Simulation summary

| Crystal | Symmetry | Case | Functional | Remark | Result |
|---|---|---|---|---|---|
| ordered AlSb₀.₇₅As₀.₂₅ | P4̄3m | sodium substituting for aluminum, an ordered alloy | DD-RSH-CAM | - | emission width at 300 K (electron capture at charge -1) 0.27 eV |
| Si₂Ti | Fddd | iridium substituting for silicon, rich limits set by the pure elements or spontaneous vacancies, ignoring other compounds | optB86b-vdW on r2SCAN geometries | not checked against measurements | solution energy (Ti-rich, Ir from bulk Ir) 0.11 eV; solution energy (Si-rich, Ir from bulk Ir) 0.93 eV |
| baddeleyite (O₂Zr) | - | defect pair of carbon substituting for oxygen and nitrogen substituting for oxygen, charge 0, spin 1/2, on the O site with 4 Zr at a mean 2.21 Å and the O site with 3 Zr at a mean 2.09 Å, about C1 symmetry, nucleus: O with 4 Zr at 2.12 to 2.28 Å, 3.4 Å from the atom with the most spin | r2SCAN on HSE06 geometries | this charge is never the stable one; in a test radical the isotropic part was over 25% off the all-electron value | isotropic ¹⁷O hyperfine coupling a -9.24 MHz; axial ¹⁷O hyperfine coupling b (A∥ = a + 2b) -2.41 MHz |
| monoclinic HfO2 | P21/c | W on Hf's site next to interstitial O, charge -1, spin 1/2, about C1 symmetry, nucleus: Hf with 8 O at 2.06 to 2.44 Å, 3.4 Å from the atom with the most spin | DD-PBE0 on HSE06 geometries | hardly checked against measurements for such a metal; the isotropic part lacks core polarization | isotropic ¹⁷⁷Hf hyperfine coupling a 26.4 MHz; axial ¹⁷⁷Hf hyperfine coupling b (A∥ = a + 2b) 0.64 MHz |
| Al,V:HfO₂, orthorhombic Pbcn, 6.25% Al + 6.25% V on cation sites | - | stress-free, one quasi-random Hf28Al2V2O64 cell | r2SCAN+rVV10 | - | mean Bader charge of Al 2.60 e; mean Bader charge of Hf 2.73 e; mean Bader charge of V 2.39 e; mean Bader charge of O -1.35 e |
| alpha-Al₂O₃ | R3̄c | defect pair of yttrium substituting for aluminum and an oxygen self-interstitial, charge -1, spin 1/2, about C1 symmetry, nucleus: O with 4 Al at 1.85 to 1.98 Å, 2.23 Å from the atom with the most spin | r2SCAN on HSE06 geometries | this charge is never the stable one | quadrupole coupling eQVzz/h of ¹⁷O 2.02 MHz; net spin on the atom (in its Voronoi cell) 0.037 electrons |
| Ge-I | - | vanadium at an interstitial site, at the measured lattice, charge +1, spin 2, about Td symmetry, nucleus: Ge with 4 Ge at 2.43 to 2.51 Å and 1 V at 2.57 Å, 2.57 Å from the atom with the most spin, mean of 4 alike | PBEsol on HSE06 geometries | not a gapped ground state in this method | net spin on the atom (in its Voronoi cell) 0.048 electrons |
| orthorhombic N₅Ta₃ | - | bismuth substituting for tantalum, on the 4c site with 6 N neighbours at a mean 2.08 Å, with the pure elements as reservoirs | rev-vdW-DF2 with HSE06 band edges | not checked against measurements | formation energy with Fermi level in mid gap 7.24 eV; most stable charge with Fermi level in mid gap 0.00 e |